DFT results

Crystal, Symmetry, System, Method, Result
YNbO4, P2/c, -2.4% uniaxial strain along [100], DFT (PBEsol), lowest optical phonon frequency at Γ (imaginary shown as negative) 136.4 cm-1
CaMgPd2Al2, P-3m1, -, DFT (PBEsol), "lowest optical phonon frequency at Γ (imaginary shown as negative) 82.95 cm-1; ρab (phonon-limited, 300 K) 10.76 uOhm cm; c-axis electron-phonon resistivity at 300 K 42.21 uOhm cm; e-ph coupling constant 0.584; mean free path of electrons at 300 K 8.610 nm"
BaLuO6Cl, P312, -, r2SCAN meta-GGA, lowest optical phonon frequency at Γ (imaginary shown as negative) -43.70 cm-1; average electronic part of the relative permittivity 3.536; isotropically averaged refractive index n(λ → ∞) 1.880
CaMgBiH, P4/nmm, -, LDA+SOC, lowest optical phonon frequency at Γ (imaginary shown as negative) 63.53 cm-1
LaZrSi, P4/nmm, -, DFT (PBEsol), lowest optical phonon frequency at Γ (imaginary shown as negative) 71.85 cm-1
AlB2-type titanium diboride, -, -2.25% uniaxial strain along [11-20], optB86b-vdW, lowest optical phonon frequency at Γ (imaginary shown as negative) 508.0 cm-1
Ca3GeN3, R-3, -, DFT (PBEsol), lowest optical phonon frequency at Γ (imaginary shown as negative) 139.3 cm-1
VTi2SiC4, P3m1, -1% uniaxial strain along [11-20], DFT (PBEsol), lowest optical phonon frequency at Γ (imaginary shown as negative) 81.41 cm-1
Sr4SSe3, Pmmm, -, DFT (PBEsol), "lowest optical phonon frequency at Γ (imaginary shown as negative) 69.36 cm-1; average electronic part of the relative permittivity 5.260; isotropic average of the lattice thermal conductivity tensor at 300 K 7.944 W m⁻¹ K⁻¹; mean phonon thermal conductivity κph at 300 K, excluding phonon-isotope scattering 8.133 W m⁻¹ K⁻¹; isotropically averaged refractive index n(λ → ∞) 2.294"
KSrNb2O6, P4/mmm, -, HSE06 hybrid DFT, lowest optical phonon frequency at Γ (imaginary shown as negative) 104.0 cm-1
TaCo3, Pmmn, -, EAM (force field), lowest optical phonon frequency at Γ (imaginary shown as negative) 108.8 cm-1
Y2InSe, R-3m, -, DFT (PBEsol), lowest optical phonon frequency at Γ (imaginary shown as negative) 101.7 cm-1
CoNiCuAl2, P3m1, +3% shear strain between [0001] and [1-100], r2SCAN meta-GGA, lowest optical phonon frequency at Γ (imaginary shown as negative) 141.3 cm-1
La2In2O2Se3S, Pmc21, -, DFT (PBEsol), lowest optical phonon frequency at Γ (imaginary shown as negative) -37.81 cm-1
corundum-type indium sulphide, -, -, DFT (PBEsol), lowest optical phonon frequency at Γ (imaginary shown as negative) 62.04 cm-1
Rb2TeO3 (rubidium tellurite), P321, -, DFT (PBEsol), lowest optical phonon frequency at Γ (imaginary shown as negative) 57.32 cm-1; average electronic part of the relative permittivity 2.882; isotropically averaged refractive index n(λ → ∞) 1.698; birefringence (ne − no) -0.047